{"formula": "InGaZnO4 with an amorphous structure", "case": "O atom (bonded to 2 In and 2 Zn; 2.75 Å from the defect) at interstitial H (charge +1; as a hydroxyl; nearest metals Zn at 2.5 Å, Zn at 2.5 Å, In at 2.6 Å, In at 2.8 Å and In at 3.1 Å)", "xc": "r2SCAN", "remark": "not checked against measurements; a learned potential made the glass; includes a lasting rearrangement of the glass; without the cell's charged background, about 0.2 eV higher per unit of positive charge; with the core hole its sign may differ", "initial-state contribution to the O 1s binding energy shift from the average over O atoms in the defect-free film [eV]": -0.42, "initial-state O 1s core-level binding energy shift relative to the same atom in the defect-free structure [eV]": 0.05}